| formula | space group | case | method | theoretical electronic band gap [eV] | measured |
|---|---|---|---|---|---|
| magnesium monosulfide | R3m | - | vdW-DF-C09 | 3.36 | - |
| WAlScO6 | P-31c | - | HSE | 3.91 | - |
| Ba2CoAuN | P4/mmm | at 4.5 GPa | SOGGA | 0.00 | - |
| ordered ZnS0.25Te0.75 | C2/m | - | LDA | 0.00 | - |
| GaTiSc2 | P4/mmm | on the lattice of Sc2HfGa | HSE | 0.00 | - |
| Al2Ga2InAs5 | I-4m2 | -3% uniaxial strain along [110] | HSE | 1.38 | - |
| Mg3Au2In | P4/mmm | - | HSE | 0.00 | - |
| orthorhombic magnesium silicon nitride | - | +1.5% biaxial strain in the (100) plane | HISS | 6.30 | unstrained MgSiN2 (Pna21): band gap = 5.6 eV (X-ray emission and absorption) |